When a C atom (in C2H5; bonded to 2 H and C, and to Zn of the surface) of reacted GaEt3 (split into C4H10Ga (on O) and C2H5 (on Zn)) on hydroxyl-terminated wurtzite ZnO(0001) with bridging OH at a surface density of 5.6 nm⁻² (θ = 0.92 nm⁻²) is calculated with r²SCAN ΔSCF on r²SCAN+rVV10 geometries (remark: not checked against measurements; the slab has an unscreened polarization field; other products may be lower), the core-level C 1s binding-energy shift relative to C bonded to 2 H, C and Ga in gaseous GaEt3 is -3.24 eV, the initial-state contribution to the C 1s core-level shift relative to C bonded to 2 H, C and Ga in gas-phase GaEt3 is -1.70 eV and the final-state (screening) part of the C 1s shift (relative to C bonded to 2 H, C and Ga in gaseous GaEt3) is -1.54 eV.
We ran HSE06 ΔSCF on r²SCAN+rVV10 geometries on a surface O atom (bonded to 3 La, and to Zr of the adsorbate; 0.9 Å below the adsorbate-free surface's top heavy atom) beside the adsorbed product of the step O-H* + ZrCl4 → O-ZrCl3* + HCl on hydroxylated hexagonal La$_{2}$O$_{3}$(0001) surface at a coverage of 10.0 OH nm⁻² (θ = 0.83 nm⁻²) (remark: its lab check passed, but had no case like this; one of several forms of this termination; the surface is metastable, as it has a lower form; the substrate's O line converged slowly; the product may have lower forms; a little less sure, as it converged slowly) and found that its XPS chemical shift of O 1s from the substrate component is 1.13 eV.
We ran r2SCAN meta-GGA on an O atom (bonded to 2 In and 1 Ga; 3.58 Å from the defect) at an O vacancy (charge +2; the missing O was bonded to 2 In and 1 Ga; nearest metals Ga at 2.0 Å, In at 2.3 Å, In at 2.6 Å, Ga at 2.9 Å and Ga at 3.7 Å) in amorphous InGaO_x (In/Ga = 2/1) (remark: such values missed their lab check; a learned potential made the glass) and found that its oxygen-17 quadrupolar coupling C_Q is 3.94 MHz and its EFG tensor asymmetry is 0.17.
We ran r²SCAN on HSE06 geometries on a $\mathrm{Mo_{Si}}$ center in zinc-blende silicon carbide (3C polytype, charge +1, spin 1/2, about D2d symmetry, nucleus: Si with 4 C at 1.88 to 1.89 Å, 4.36 Å from the atom with the most spin, mean of 4 alike) (remark: the isotropic part lacks core polarization) and found that its isotropic HFCC of ²⁹Si is -1.43 MHz and its ²⁹Si anisotropic HFCC A$_{aniso}$ (A∥ = A$_{iso}$ + 2A_aniso) is -0.21 MHz.
When an O atom (neighbours Ga at 1.93 Å (which has 5 O), Zn at 2.09 Å (4 O), Zn at 2.09 Å (4 O), In at 2.17 Å (6 O)) in amorphous InGaZnO4 of low density (4.75 g/cm³) (defect-free, quenched sample 7, 1 eV broadening, energy scale calibrated to ZnO's measured peak) is calculated with r²SCAN with half a core hole (remark: not checked against measurements; a learned potential made the glass), the maximum cross-section σ$_{max}$ of the 1st of 2 O K-edge absorption peaks is 1.23 Mb and the O K-edge absorption cross section at the 2nd of 2 peaks is 0.85 Mb.
We ran PBEsol ΔSCF on r²SCAN+rVV10 geometries on a surface Hf atom (bonded to 4 O and 2 F, and to N of the adsorbate; 3.3 Å below the adsorbate-free surface's top heavy atom) beside intact adsorbed N2H4 on amorphous HfO2 with 6.7 F per nm² (coverage 0.84 per nm²) (remark: its lab check passed, but had no case like this; one small patch, and a learned potential made the glass; the surface is metastable, as it has a lower form; its calibration, in a metal, may not carry over; a bond of the surface opens; less sure for a transition metal in a compound) and found that its Hf 4f7/2 binding energy (referenced to the vacuum level of the adsorbate-free surface, calibrated to one measured line) is 22.23 eV.
We ran optB88-vdW//rev-vdW-DF2 on the reaction TiF4* + H* → TiF3* + HF* on Al-terminated Al3Ti(110) precovered with 17.1 H per nm² (1.4 nm² cell) (remark: the same calculation in rev-vdW-DF2 missed its lab check on clean surfaces' barriers; the layer rearranges into a higher form than its reference, and a lower one may exist; the search may have missed a lower arrangement of the layer; the barrier may be too low, as DFT didn't follow the whole path; a lower path may have been missed; a lower minimum lies just before the saddle; only an estimate, as no saddle converged) and found that its transition-state energy relative to the separately adsorbed reactants is 1.89 eV.
We ran r²SCAN+rVV10 on a single S atom on a freestanding h-BN monolayer with one B vacancy (translocation transition state) and found that its distance from the midplane of the sheet is 0.12 Å, its Bader charge q on the S atom is 0.92 e, its site-projected magnetic moment of S inside its PAW sphere is 0.09 Bohr magnetons, its nearest-neighbor distance from guest S to sheet N is 1.66 Å, its largest shift in position of a sheet atom is 1.70 Å and its deformation energy E$_{def}$ of the sheet is 1.05 eV.